Computed values

When Cr on the Co site (Cr(Co)) in CoSi2 (Fm-3m, cubic) is calculated with PBEsol on r²SCAN geometries, the Cr site moment, m(Cr) is 1.18 Bohr magnetons.
When Cr migration by the interstitial mechanism in TiSi2 (Cmcm) (axes a < c < b) is calculated with optB86b-vdW on r²SCAN geometries, the transition-state chromium magnetic moment is 1.13 Bohr magnetons.
When migration of the Cr interstitial in Zr (P63/mmc, hexagonal) is calculated with PBEsol on r²SCAN geometries, the m_Cr, lowest-energy state is 0 Bohr magnetons.
When vacancy-mediated migration of Cr in Ru2Al3 (I4/mmm, tetragonal) (occupying the Al lattice site, associated with a missing Al atom) is calculated with RPBE on r²SCAN geometries, the transition-state chromium magnetic moment is 1.44 Bohr magnetons.
When vacancy-mediated migration of Cr in Mo3Al (Pm-3n, cubic) (occupying the Mo lattice site, associated with a missing Mo atom) is calculated with RPBE on r²SCAN geometries, the m_Cr, lowest-energy state is 0 Bohr magnetons.
When vacancy-mediated migration of Cr in TaSi2 (P6222, hexagonal) (occupying the Ta lattice site, associated with a missing Ta atom) is calculated with optB86b-vdW on r²SCAN geometries, the transition-state chromium magnetic moment is 0 Bohr magnetons.
When Cr migration by the vacancy mechanism in W2C (P-31m) (on W's site, paired with a vacancy of W) is calculated with PBEsol on r²SCAN geometries, the m_Cr, lowest-energy state is 0 Bohr magnetons.